Bi2CoTcO6 [R3]
functional: r²SCAN
volumetric mass density: 8.75 g/cm³
energy relative to competing phases: 55 meV atom⁻¹
cohesive energy of the solid: 4.60 eV per atom

ScOsGe [P-62m]
functional: r²SCAN
volumetric mass density: 10.62 g/cm³
cohesive energy of the solid: 6.04 eV per atom
electronic DOS g(EF): 0.23 per eV per atom

Nb5Pt6Sn6 [C222]
functional: GGA-PBE
volumetric mass density: 10.48 g/cm³
energy relative to competing phases: 40 meV atom⁻¹
cohesive energy of the solid: 5.58 eV per atom
electronic DOS g(EF): 0.62 per eV per atom

Cs2NaRhI6 [Fm-3m]
functional: r2SCAN+rVV10
volumetric mass density: 4.95 g/cm³
energy relative to competing phases: 48 meV atom⁻¹
cohesive energy of the solid: 2.83 eV per atom

FePtF6 [R-3]
functional: r2SCAN+U
volumetric mass density: 5.99 g/cm³
energy relative to competing phases: 45 meV atom⁻¹

LaPdCu [P63/mmc]
functional: r²SCAN
volumetric mass density: 7.92 g/cm³
cohesive energy of the solid: 4.54 eV per atom
electronic DOS g(EF): 0.617 per eV per atom

Mn9O10 [P2]
functional: r2SCAN+U
volumetric mass density: 4.23 g/cm³

LiAl2NbO6 [R3]
functional: r²SCAN
volumetric mass density: 4.37 g/cm³
energy relative to competing phases: 71 meV atom⁻¹
cohesive energy of the solid: 6.21 eV per atom

Ba3MnSbF5 [P4/nmm]
functional: GGA-PBEsol
volumetric mass density: 5.47 g/cm³

Cs2CuAuBr6 [P42/mnm]
functional: r2SCAN+rVV10
volumetric mass density: 5.31 g/cm³
energy relative to competing phases: -5 meV atom⁻¹
cohesive energy of the solid: 2.92 eV per atom

HgWO4 (mercury tungstate) [C2/c]
functional: r²SCAN
volumetric mass density: 9.07 g/cm³
energy relative to competing phases: -29 meV atom⁻¹
cohesive energy of the solid: 5.00 eV per atom
observed: density = 9.212 g/cm³ (monoclinic)

Mg4Ni2Be [I4/mmm]
functional: r2SCAN+rVV10
volumetric mass density: 3.14 g/cm³
cohesive energy of the solid: 2.91 eV per atom
electronic DOS g(EF): 0.597 per eV per atom

RbCr5Te8 [C2/m]
functional: r²SCAN
volumetric mass density: 5.82 g/cm³
cohesive energy of the solid: 3.18 eV per atom
electronic DOS g(EF): 0.201 per eV per atom

Mn4F11 [P-1]
functional: r2SCAN+U
volumetric mass density: 3.68 g/cm³

K2B3O4F(BF4)2 [P1]
functional: GGA-PBE
volumetric mass density: 2.05 g/cm³
energy relative to competing phases: 18 meV atom⁻¹
cohesive energy of the solid: 5.57 eV per atom

Ta3OsB3 [Cmcm], spin polarization neglected
functional: r²SCAN
volumetric mass density: 15.45 g/cm³
cohesive energy of the solid: 7.93 eV per atom
electronic DOS g(EF): 0.35 per eV per atom